r2SCAN meta-GGA gives C diffusion along the Σ7(321)[-111] STGB in fcc Ir (remark: this method missed its lab check) a migration barrier of the interstitial C (along [-111]) of 0.69 eV and a migration barrier of the interstitial C (along [1-45]) of 1.12 eV.